Simulation summary

rVV10 run on AsOF [Pna21], neutral F vacancy defect (VF), relative to the pure elements, supercell of 24 atoms (remark: doubtful: it relaxed to a cell whose proportions differ from the given one's by over 8%) finished: formation energy E_f = 4.17 eV
LDA run on Zr4Ti3N7 [P-1], neutral Ti vacancy defect (VTi) (site 2 of 2), relative to the pure elements, supercell of 28 atoms (remark: doubtful: it includes the strain energy of another functional's geometry) finished: formation energy E_f = 3.91 eV
LDA run on Si6CGe5 [P1], neutral C antisite on the Ge site (CGe) (site 3 of 3), relative to the pure elements, supercell of 36 atoms (remark: doubtful: it includes the strain energy of another functional's geometry) finished: formation energy E_f = 1.47 eV
r2SCAN run on Sr2AgCu3Sb4 [P-4m2], neutral Sb vacancy defect (VSb) (site 1 of 3), relative to the pure elements, supercell of 30 atoms finished: formation energy E_f = 0.51 eV